Crystal & Space group & Case & Method & Remark & Result \\
\hline
titanium monosilicide(100) & Cmmm & 7.2 Å thick film & LDA & - & N(E) within ~0.2 eV of E$_F$ 0.696 states/eV per atom \\
Na$_6$Li$_2$HfO$_6$ & P1 & - & PBEsol & - & average distance d$_{avg}$ from Na to the 4 nearest atoms 2.335 Å \\
CdZnGe$_2$O$_6$ & R3 & neutral cadmium vacancy defect (Vac$_\text{Cd}$), 40-atom supercell & PBE & doubtful & largest displacement of a host atom 0.600 Å \\
PbSnSe2 & R-3m & Ga substituting for Pb, 1 in 7 & PBE & - & a 4.322 Å; lattice constant c 21.09 Å; average distance from the dopant site to its 6 nearest neighbors 3.010 Å; change in cell volume per atom -1.857 % \\
WMnAs & P4/nmm & - & MACE-MPA-0 (machine-learned potential) & - & elastic stiffness c11 147.4 GPa; elastic stiffness c12 113.4 GPa; elastic stiffness c13 111.7 GPa; elastic stiffness c33 346.7 GPa; elastic stiffness c44 -93.28 GPa \\
zinc-blende ZnS & F$\bar{4}$3m & sulfur-site arsenic (As$_\text{S}$), site fraction 1/16 & MACE-MPA-0 (machine-learned potential) & - & substitution energy E$_{sub}$ 2.05 eV \\
ordered Sb$_{2}$S$_{0.5}$Se$_{0.5}$Te$_{2}$ & Pm, no. 6 & sheet, 2-layer slab & HSE06@PBE & doubtful & ionization potential (IP) 5.57 eV \\
WTiO$_4$(100) & I$\bar{4}$m2 & 7.7 Å thick film & WC & - & computed bandgap 0.00 eV \\
MgCdS2 & P3m1 & (11-20) surface, 4.1 Å film & PBE & - & nearest-neighbor distance averaged over all atoms 2.407 Å; z$_{max}$ − z$_{min}$ of the slab's atomic positions 2.474 Å; shortest interatomic distance 2.380 Å \\
AlBN$_2$ & - & (11$\bar{2}$0) surface slab, approx. thickness: 9 Å, orientation: {110} (parent cubic basis), substitution: P for outermost N & PBE & - & CBM depth below vacuum 3.58 eV \\
AlInO$_3$ & R3c & - & MACE-MPA-0 (machine-learned potential) & - & heat of formation -2.39 eV/atom \\
rhombohedral ZnIn2S4 & R3m & sheet, 1 layer & rev-vdW-DF2 & doubtful & electron work function 4.45 eV \\
Re$_3$Co & - & (10$\bar{1}$0) surface slab, ca. 9 Å thick, outermost rhenium exchanged for tungsten & LDA & - & nearest-neighbor distance averaged over all atoms 2.577 Å; distance between the outermost atomic planes 7.418 Å; distance from a substituted site to the nearest host atom in the film 2.548 Å \\
B31 nickel monosilicide(001) & - & 8.4 Å thick film & PBEsol & - & N(E) within ~0.2 eV of E$_F$ 0.526 states/eV per atom \\
monoclinic NaOH & P21/m & (010) surface, 8.4 Å film & HSE06@PBE & - & computed bandgap 4.30 eV \\
Cd$_3$SeTe$_2$ & P3m1 & tellurium-site arsenic (As$_\text{Te}$) (site 3 of 4), site fraction 1/12 & PBEsol & - & a 4.461 Å; lattice constant c 22.11 Å; average distance from the dopant site to its 4 nearest neighbors 2.577 Å; change in cell volume per atom -1.289 % \\